First-principles data

OH-terminated α-cristobalite SiO2(101) with 4.9 single Si-OH groups per nm², band of the O-H stretch of hydrogen-bonded OH bonded to Si (the 3rd highest in wavenumber of 3 such; one mode per cell) at the reacting site after the step O-H* + Si(nPr)(OMe)3 → O-Si(OMe)3* + C3H8, 1.6 nm² cell | rev-vdW-DF2 (remark: the product may have lower forms) | avg. bond length (stretching bonds) 0.996 Å